Formula; Space group; Case; Theory; Aluminum-27 nuclear quadrupole coupling eQV_zz/h [MHz]; Nuclear quadrupole coupling asymmetry η; ∫(ρ↑ − ρ↓) dV over the atom's Voronoi cell [electrons]; l = 0 projected spin population in the atom's PAW sphere [electrons]; Np↑ − Np↓ in the atom's PAW sphere [electrons]
IGZO; P2/m, monoclinic; complex of F at an interstitial site and an Al atom occupying a Ga lattice site, Ga and Zn ordered in rows, charge 0, spin 1/2, about C1 symmetry, nucleus: Al with 1 F at 1.78 Å and 5 O at 1.83 to 2.07 Å, part of the defect, 2.07 Å from the atom with the most spin; HSE06; -8.46; 0.58; -0.003; -0.001; -0.002